Computed values

| compound | symmetry | case | method | remark | result |
|---|---|---|---|---|---|
| ordered AlP₀.₂₅As₀.₇₅ | No. 115 | point defect Ge_P, site fraction 1/4 | DFT-PBEsol | doubtful | total magnetic moment per cell 0.193 μB; largest local magnetic moment (spin contribution) 0.042 μB |
| C₂NY₆ | No. 12 | neutral point defect Va_Y (next to 3 C), cell size N_atoms = 36 | DFT-r2SCAN | - | avg. 1NN radial relaxation around the defect (+ outward, − inward) 0.267 Å; maximum displacement of a host atom from its unrelaxed position 0.298 Å |